gas-phase conversion of NbCl5 to Nb(HCOO)Cl4 via protonolysis by HCOOH with release of HCl; collision-limit rate theory on r2SCAN-D4//ωB97X-D3(BJ) (remark: the same calculation in ωB97M-V missed its lab check on rates; no saddle was found, and the real rate may be far lower; a second search found a slower path, over a saddle); log10 of an upper limit on the rate constant (cm³ molecule⁻¹ s⁻¹) at 100 °C in the high-pressure limit: -9.5; log10 of an upper limit on the rate constant (cm³ molecule⁻¹ s⁻¹) at 200 °C in the high-pressure limit: -9.5; log10 of an upper limit on the rate constant (cm³ molecule⁻¹ s⁻¹) at 300 °C in the high-pressure limit: -9.5; log10 of an upper limit on the rate constant (cm³ molecule⁻¹ s⁻¹) at 400 °C in the high-pressure limit: -9.6
Si(110)-Cl surface, reaction GeH4(g) + Cl* → GeH3* + HCl(g) (exchange with a surface group; the two bonds swap partners) at a surface Si atom, 1.25 nm² simulation cell; transition-state theory on RPBE//r2SCAN+rVV10 (remark: not checked against measurements; includes the strain of a crowded layer); log10(rate/s⁻¹) per free site from the gas at 1 Torr, 400 °C: -29.7; log10(rate/s⁻¹) per free site from the gas at 1 Torr, 600 °C: -22.2; log10(rate/s⁻¹) per free site from the gas at 1 Torr, 800 °C: -17.5; log10(rate/s⁻¹) per free site from the gas at 1 Torr, 1000 °C: -14.3
amorphous HfO2 with a surface OH density of 6.7 nm⁻², surface Hf atom (bonded to 6 O, and to Cl of the adsorbate; 3.2 Å below the adsorbate-free surface's top heavy atom) beside intact adsorbed TiCl4, surface concentration Γ = 0.84 nm⁻²; PBEsol ΔSCF on r2SCAN+rVV10 geometries (remark: its lab check passed, but had no case like this; one small patch, and a learned potential made the glass; a bond of the surface opens; less sure for a transition metal in a compound); hafnium 4f7/2 core-electron binding energy shift (ΔCEBE) from the same level in the substrate: 0.68 eV
orthorhombic copper germanium selenide, structure optimized with r2SCAN, axes chosen so that b > c > a; PBEsol + Boltzmann transport with a constant mean free path (remark: the same calculation in r2SCAN missed its lab check; it has a gap, or nearly one, in some functional, so may be no metal; so anisotropic that a polycrystal's value can lie far from the mean); apparent carrier concentration from the magnitude of the mean Hall coefficient at 295 K: 0.306 ×10²² cm⁻³; Hall mobility per nm of mean free path at 295 K: 2.10 cm2/V·s